Computed values

transition-state theory on r²SCAN+rVV10 gives one CH4 molecule in a-SiOCN (11 at.% H, Si₄₀O₄₀N₁₈C₁₀H₁₄ supercell) (remark: not checked against measurements; the glass is a bond-switching model; uncertain by an order of magnitude or more; a real film may be far more permeable) a 5-cell median of log₁₀ permeability at 200 °C in the dilute limit, with permeability in mol·m/(m²·s·Pa) of -29.7 and a 5-cell median of log₁₀ permeability at 400 °C in the dilute limit, with permeability in mol·m/(m²·s·Pa) of -25.3.

transition-state theory on PBE0-D3(BJ) on r²SCAN+rVV10 geometries predicts that one CO2 molecule in hydrogenated amorphous carbon (a-C:H) with 36% H (modelled as C96H54) (remark: not checked against measurements; the glass is a bond-switching model; for the intact gas, which may also react with the glass; uncertain by an order of magnitude or more; a real film may be far more permeable) has a 5-cell median of log₁₀ permeability at 200 °C in the dilute limit, with permeability in mol·m/(m²·s·Pa) of -37.0 and a 5-cell median of log₁₀ permeability at 400 °C in the dilute limit, with permeability in mol·m/(m²·s·Pa) of -30.8.

transition-state theory on r²SCAN+rVV10 gives one HF molecule in densified form of amorphous SiO₂ (remark: not checked against measurements; the glass is a bond-switching model; may hold only below about 10^4 Pa; uncertain by an order of magnitude or more; a real film may be far more permeable; in some cells a lower path may be missing) a 5-cell median of log₁₀ permeability at 25 °C in the dilute limit, with permeability in mol·m/(m²·s·Pa) of -25.6.

transition-state theory on rev-vdW-DF2 on r²SCAN+rVV10 geometries predicts that one Ar atom in Al₂O₃ in non-crystalline form (remark: not checked against measurements; a learned potential made the glass; uncertain by an order of magnitude or more; a real film may be far more permeable; in some cells the gas only turns or shifts at the saddle, or a lower path may be missing) has a 5-cell median of log₁₀ permeability at 25 °C in the dilute limit, with permeability in mol·m/(m²·s·Pa) of -94.9, a 5-cell median of log₁₀ permeability at 200 °C in the dilute limit, with permeability in mol·m/(m²·s·Pa) of -65.1 and a 5-cell median of log₁₀ permeability at 400 °C in the dilute limit, with permeability in mol·m/(m²·s·Pa) of -50.0.

transition-state theory on PBE0-D3(BJ) on r²SCAN+rVV10 geometries gives one CO molecule in amorphous H₁₂Si₁₀₈ (a-Si:H, 10 at.% H) (remark: not checked against measurements; a learned potential made the glass; for the intact gas, which may also react with the glass; may be too low, as a cell with no path isn't counted; uncertain by an order of magnitude or more; a real film may be far more permeable; in some cells the gas is partly an ion, which semilocal DFT favours) a 2-cell median of log₁₀ permeability at 25 °C in the dilute limit, with permeability in mol·m/(m²·s·Pa) of -46.1, a 2-cell median of log₁₀ permeability at 200 °C in the dilute limit, with permeability in mol·m/(m²·s·Pa) of -34.9 and a 2-cell median of log₁₀ permeability at 400 °C in the dilute limit, with permeability in mol·m/(m²·s·Pa) of -29.1.

transition-state theory on r²SCAN+rVV10 predicts that one HF molecule in borophosphosilicate glass with three B and two P to 14 Si (modelled as Si28B6P4O75) (at one cell's bottleneck, centred 2.22 Å from the nearest atom of the undisturbed glass, closest contact H to O 2.35 Å) (remark: not checked against measurements; the glass is a bond-switching model; for the intact gas, which may also react with the glass; uncertain by an order of magnitude or more; a real film may be far more permeable) has a base-10 logarithm of the gas permeability of that cell in mol/(m·s·Pa) at 200 °C in the dilute limit of -12.4, a base-10 logarithm of the gas permeability of that cell in mol/(m·s·Pa) at 400 °C in the dilute limit of -12.7 and a base-10 logarithm of the gas permeability of that cell in mol/(m·s·Pa) at 900 °C in the dilute limit of -12.9.

transition-state theory on r²SCAN+rVV10 gives one HF molecule in organosilicate glass (SiCOH) in porous form (methyl:Si = 2:3, cell formula Si₂₇C₁₈O₄₅H₅₄) (remark: not checked against measurements; the glass is a bond-switching model; uncertain by an order of magnitude or more; a real film may be far more permeable; in some cells the top is approximate, as no saddle converged, or a lower path may be missing, or one of the path's saddles is unconfirmed, so the barrier may be too low) a 5-cell median of log₁₀ permeability at 200 °C in the dilute limit, with permeability in mol·m/(m²·s·Pa) of -11.2 and a 5-cell median of log₁₀ permeability at 400 °C in the dilute limit, with permeability in mol·m/(m²·s·Pa) of -11.7.

transition-state theory on r²SCAN+rVV10 gives one triplet O2 molecule in amorphous SiO₂ network averaging 1/6 OH group per Si atom (model stoichiometry Si₃₆O₇₅H₆) (at the migration bottleneck of one glass model, centred 2.37 Å from the nearest atom before gas insertion, tightest contact 2.64 Å from guest O to host O) (remark: not checked against measurements; the glass is a bond-switching model; the search can miss sites where the gas takes an electron or reacts; uncertain by an order of magnitude or more; a real film may be far more permeable) a base-10 logarithm of the gas permeability of that cell in mol/(m·s·Pa) at 25 °C in the dilute limit of -17.5, a base-10 logarithm of the gas permeability of that cell in mol/(m·s·Pa) at 200 °C in the dilute limit of -16.5 and a base-10 logarithm of the gas permeability of that cell in mol/(m·s·Pa) at 400 °C in the dilute limit of -15.9.

transition-state theory on r²SCAN on r²SCAN+rVV10 geometries gives one Ne atom in hydrogenated amorphous SiCN with 21 atomic percent hydrogen (simulated as Si₄₆N₃₂C₂₆H₂₈) (remark: not checked against measurements; the glass is a bond-switching model; uncertain by an order of magnitude or more; a real film may be far more permeable; in some cells the top is approximate, as no saddle converged) a 5-cell median of log₁₀ permeability at 25 °C in the dilute limit, with permeability in mol·m/(m²·s·Pa) of -32.8, a 5-cell median of log₁₀ permeability at 200 °C in the dilute limit, with permeability in mol·m/(m²·s·Pa) of -25.8 and a 5-cell median of log₁₀ permeability at 400 °C in the dilute limit, with permeability in mol·m/(m²·s·Pa) of -22.3.

transition-state theory on PBE0-D3(BJ) on r²SCAN+rVV10 geometries predicts that one CO molecule in a-SiBCN (8 at.% H, Si₂₈B₂₄N₅₄C₈H₁₀ supercell) (remark: not checked against measurements; the glass is a bond-switching model; may hold only below about 10^4 Pa; for the intact gas, which may also react with the glass; may be too low, as a cell with no path isn't counted; uncertain by an order of magnitude or more; a real film may be far more permeable) has a 4-cell median of log₁₀ permeability at 25 °C in the dilute limit, with permeability in mol·m/(m²·s·Pa) of -31.4.

transition-state theory on r²SCAN+rVV10 gives one Kr atom in fluorine-doped silicate glass (SiOF) with 7 at% F (Si₃₆F₈O₆₈ supercell) (in the limiting constriction of one cell, whose centre lies 2.34 Å from the nearest atom of the undistorted network, shortest contact 2.87 Å for Kr···F) (remark: not checked against measurements; the glass is a bond-switching model; uncertain by an order of magnitude or more; a real film may be far more permeable) a base-10 logarithm of the gas permeability of that cell in mol/(m·s·Pa) at 200 °C in the dilute limit of -19.4, a base-10 logarithm of the gas permeability of that cell in mol/(m·s·Pa) at 400 °C in the dilute limit of -17.7 and a base-10 logarithm of the gas permeability of that cell in mol/(m·s·Pa) at 900 °C in the dilute limit of -16.0.

transition-state theory on r²SCAN on r²SCAN+rVV10 geometries gives one HF molecule in amorphous SiC:H dielectric whose H atomic fraction is 42% (represented by Si₄₀C₄₄H₆₀) (remark: not checked against measurements; the glass is a bond-switching model; uncertain by an order of magnitude or more; a real film may be far more permeable) a 5-cell median of log₁₀ permeability at 200 °C in the dilute limit, with permeability in mol·m/(m²·s·Pa) of -24.1 and a 5-cell median of log₁₀ permeability at 400 °C in the dilute limit, with permeability in mol·m/(m²·s·Pa) of -21.3.

transition-state theory on r²SCAN+rVV10 gives one Ne atom in Si₃N₄ in non-crystalline form (at one cell's limiting aperture, a ring window of 6 Si and 6 N atoms, centered 1.69 Å from the closest atom of the undeformed glass, nearest contact Ne–N 2.15 Å) (remark: not checked against measurements; a learned potential made the glass; bonds of the glass change; the top is approximate, as no saddle converged; uncertain by an order of magnitude or more; a real film may be far more permeable) a base-10 logarithm of the gas permeability of that cell in mol/(m·s·Pa) at 25 °C in the dilute limit of -89.4, a base-10 logarithm of the gas permeability of that cell in mol/(m·s·Pa) at 200 °C in the dilute limit of -61.5, a base-10 logarithm of the gas permeability of that cell in mol/(m·s·Pa) at 400 °C in the dilute limit of -47.3 and a base-10 logarithm of the gas permeability of that cell in mol/(m·s·Pa) at 900 °C in the dilute limit of -33.0.

transition-state theory on r²SCAN+rVV10 gives one N2 molecule in Si₃₂P₄O₇₄ model of phosphosilicate glass with one phosphorus atom per eight silicon atoms (remark: not checked against measurements; the glass is a bond-switching model; uncertain by an order of magnitude or more; a real film may be far more permeable) a 5-cell median of log₁₀ permeability at 25 °C in the dilute limit, with permeability in mol·m/(m²·s·Pa) of -29.6, a 5-cell median of log₁₀ permeability at 200 °C in the dilute limit, with permeability in mol·m/(m²·s·Pa) of -24.3, a 5-cell median of log₁₀ permeability at 400 °C in the dilute limit, with permeability in mol·m/(m²·s·Pa) of -21.5 and a 5-cell median of log₁₀ permeability at 900 °C in the dilute limit, with permeability in mol·m/(m²·s·Pa) of -18.6.

transition-state theory on r²SCAN+rVV10 gives one Ar atom in borosilicate glass with an atomic ratio B:Si = 4:15 (modeled as Si₃₀B₈O₇₂) (at the diffusion bottleneck of one model cell, within a ring of 7 silicon, 3 boron and 10 oxygen atoms, centred 2.34 Å from the nearest atom of the undistorted glass, with a closest contact of 2.71 Å between Ar and B) (remark: not checked against measurements; the glass is a bond-switching model; may hold only below about 10^5 Pa; uncertain by an order of magnitude or more; a real film may be far more permeable) a base-10 logarithm of the gas permeability of that cell in mol/(m·s·Pa) at 25 °C in the dilute limit of -21.0.

transition-state theory on r²SCAN+rVV10 gives one He atom in TiO₂ in non-crystalline form (at one cell's limiting aperture, a ring window of 6 Ti and 6 O atoms, centered 1.34 Å from the closest atom of the undeformed glass, nearest contact He–O 2.02 Å) (remark: not checked against measurements; a learned potential made the glass; bonds of the glass change; uncertain by an order of magnitude or more; a real film may be far more permeable) a base-10 logarithm of the gas permeability of that cell in mol/(m·s·Pa) at 25 °C in the dilute limit of -38.9, a base-10 logarithm of the gas permeability of that cell in mol/(m·s·Pa) at 200 °C in the dilute limit of -29.5 and a base-10 logarithm of the gas permeability of that cell in mol/(m·s·Pa) at 400 °C in the dilute limit of -24.7.

transition-state theory on r²SCAN+rVV10 predicts that one HCl molecule in methyl-terminated OSG (SiCOH) with Me/Si = 1.0 (Si₂₂C₂₂O₃₃H₆₆ cell) (in the limiting constriction of one cell, whose centre lies 1.94 Å from the nearest atom of the undistorted network, shortest contact 1.60 Å for H···O) (remark: not checked against measurements; the glass is a bond-switching model; may hold only below about 10^5 Pa; a lower path may be missing; uncertain by an order of magnitude or more; a real film may be far more permeable) has a base-10 logarithm of the gas permeability of that cell in mol/(m·s·Pa) at 25 °C in the dilute limit of -21.5.

transition-state theory on r²SCAN+rVV10 gives one NH3 molecule in hydrogenated amorphous silicon nitride (a-SiN:H, 20 at.% H, Si₄₄N₆₂H₂₆ supercell) (passing through one cell's bottleneck ring (9 Si, 9 N), centered 1.7 Å from the nearest glass atom before insertion, nearest contact N···H = 1.66 Å) (remark: not checked against measurements; the glass is a bond-switching model; may hold only below about 10^0 Pa; for the intact gas, which may also react with the glass; uncertain by an order of magnitude or more; a real film may be far more permeable) a base-10 logarithm of the gas permeability of that cell in mol/(m·s·Pa) at 25 °C in the dilute limit of -33.6.

transition-state theory on r²SCAN+rVV10 predicts that one N2 molecule in organosilicate glass (SiCOH) with 25% of the bridging O atoms replaced by CH₂ (Si₃₂C₁₆O₄₈H₃₂ supercell) (remark: not checked against measurements; the glass is a bond-switching model; uncertain by an order of magnitude or more; a real film may be far more permeable; in some cells the top is approximate, as no saddle converged) has a 5-cell median of log₁₀ permeability at 25 °C in the dilute limit, with permeability in mol·m/(m²·s·Pa) of -24.3, a 5-cell median of log₁₀ permeability at 200 °C in the dilute limit, with permeability in mol·m/(m²·s·Pa) of -20.7 and a 5-cell median of log₁₀ permeability at 400 °C in the dilute limit, with permeability in mol·m/(m²·s·Pa) of -18.8.

transition-state theory on r²SCAN+rVV10 predicts that one H2O molecule in a-SiO_x with x = 1.5 (simulation cell: Si₄₄O₆₆) (remark: not checked against measurements; the glass is a bond-switching model; may hold only below about 10^2 Pa; uncertain by an order of magnitude or more; a real film may be far more permeable) has a 5-cell median of log₁₀ permeability at 25 °C in the dilute limit, with permeability in mol·m/(m²·s·Pa) of -21.1.

transition-state theory on r²SCAN on r²SCAN+rVV10 geometries gives one Ar atom in Nb₂O₅ in non-crystalline form (remark: not checked against measurements; a learned potential made the glass; uncertain by an order of magnitude or more; a real film may be far more permeable; in some cells the top is approximate, as no saddle converged) a 5-cell median of log₁₀ permeability at 25 °C in the dilute limit, with permeability in mol·m/(m²·s·Pa) of -58.3, a 5-cell median of log₁₀ permeability at 200 °C in the dilute limit, with permeability in mol·m/(m²·s·Pa) of -42.0 and a 5-cell median of log₁₀ permeability at 400 °C in the dilute limit, with permeability in mol·m/(m²·s·Pa) of -33.8.

transition-state theory on r²SCAN+rVV10 gives one Ar atom in amorphous HfSiO4 (at one cell's bottleneck, in a ring of 4 Hf, 2 Si and 6 O atoms, centred 2.01 Å from the nearest atom of the undisturbed glass, closest contact Ar to O 2.61 Å) (remark: not checked against measurements; a learned potential made the glass; the top is approximate, as no saddle converged; uncertain by an order of magnitude or more; a real film may be far more permeable) a base-10 logarithm of the gas permeability of that cell in mol/(m·s·Pa) at 25 °C in the dilute limit of -38.5, a base-10 logarithm of the gas permeability of that cell in mol/(m·s·Pa) at 200 °C in the dilute limit of -29.5, a base-10 logarithm of the gas permeability of that cell in mol/(m·s·Pa) at 400 °C in the dilute limit of -25.0 and a base-10 logarithm of the gas permeability of that cell in mol/(m·s·Pa) at 900 °C in the dilute limit of -20.3.

transition-state theory on rev-vdW-DF2 on r²SCAN+rVV10 geometries gives one triplet O2 molecule in amorphous Al2SiO5 (remark: not checked against measurements; a learned potential made the glass; the search can miss sites where the gas takes an electron or reacts; uncertain by an order of magnitude or more; a real film may be far more permeable) a 5-cell median of log₁₀ permeability at 25 °C in the dilute limit, with permeability in mol·m/(m²·s·Pa) of -57.1, a 5-cell median of log₁₀ permeability at 200 °C in the dilute limit, with permeability in mol·m/(m²·s·Pa) of -41.7, a 5-cell median of log₁₀ permeability at 400 °C in the dilute limit, with permeability in mol·m/(m²·s·Pa) of -33.9 and a 5-cell median of log₁₀ permeability at 900 °C in the dilute limit, with permeability in mol·m/(m²·s·Pa) of -25.9.

transition-state theory on r²SCAN+rVV10 predicts that one HCl molecule in hydrogenated amorphous SiCN with 39 atomic percent hydrogen (simulated as Si₃₆N₂₂C₂₈H₅₄) (at the diffusion bottleneck of one model cell, within a ring of 9 silicon, 6 carbon and 3 nitrogen atoms, centred 2.03 Å from the nearest atom of the undistorted glass, with a closest contact of 1.95 Å between H and C) (remark: not checked against measurements; the glass is a bond-switching model; for the intact gas, which may also react with the glass; the top is approximate, as no saddle converged; uncertain by an order of magnitude or more; a real film may be far more permeable) has a base-10 logarithm of the gas permeability of that cell in mol/(m·s·Pa) at 200 °C in the dilute limit of -21.9 and a base-10 logarithm of the gas permeability of that cell in mol/(m·s·Pa) at 400 °C in the dilute limit of -20.0.